Computed values

| compound | case | functional | remark | result |
|---|---|---|---|---|
| Al2O3 (amorphous) | reaction Al-O + H2S → Al-SH + H-O of one molecule with one Al-O bond, at one 1.82 Å bond picked as typical, with the attacked Al bonded to 5 O, and the leaving O to 3 Al at angles of 118° and 132° to the bond | rev-vdW-DF2 on r2SCAN+rVV10 geometries | not checked against measurements; a learned potential made the glass; other bonds change too; the search is unsure in glasses with a metal; includes a lasting rearrangement of the glass | energy of the pre-reaction complex relative to the gas-phase molecule and the bare glass 4.28 eV |
| amorphous Si3N4 with 4.3 NH2 and 4.3 NH per nm² | Mo(CO)6 adsorbed on a full inhibitor layer of acetic acid (bound by AcOH + NH2* → C2H3O2* + NH3; 4.3 per nm²), 1.16 nm² cell | transition-state theory on rev-vdW-DF2//r2SCAN+rVV10 | not checked against measurements; one patch of a glass that a learned potential made; the slab has a lower form; with estimated vibrations | k_B T² d ln k_des/dT for molecular desorption at 250 °C 0.39 eV; log10 of the molecular desorption rate constant in s⁻¹ at 150 °C 11.7; log10 of the molecular desorption rate constant in s⁻¹ at 250 °C 12.6 |
| Ru(0001) slab with an ordered (2×2) overlayer of O adatoms in threefold hcp positions (¼ monolayer) | surface Ru atom (bonded to 9 Ru, and to O and C of the adsorbate; 1.2 Å below the adsorbate-free surface's top heavy atom; one of 2 alike) beside reacted Cr(CO)6 (split into C5CrO5 (on Ru) and CO (on Ru)), coverage 0.99 per nm² | PBEsol ΔSCF on r2SCAN+rVV10 geometries | its lab check passed, but had no case like this; other products may be lower | ruthenium 3d5/2 electron binding energy below the Fermi level after calibration against a single experimental peak 279.85 eV; ΔBE(Ru 3d5/2) vs. the substrate peak -0.15 eV |
| bare diamond(100), with symmetric dimers (2×1) | surface C atom (bonded to 4 C; 1.5 Å below the surface's top heavy atom; one of 8 alike) | r2SCAN on r2SCAN+rVV10 geometries | - | Bader atomic charge q(C) in the electronic ground state 0.00 e; final-state Bader charge of C, including the core-hole charge -0.90 e |